Simulation summary

Task: estimate the PBEsol result for SnAg4 [R-3m].
Answer: formation energy from the elements 0.06 eV/atom

Q: What does r2SCAN give for AuFe4Ti5 [P4/mmm]?
A: The formation energy from the elements is -0.25 eV/atom.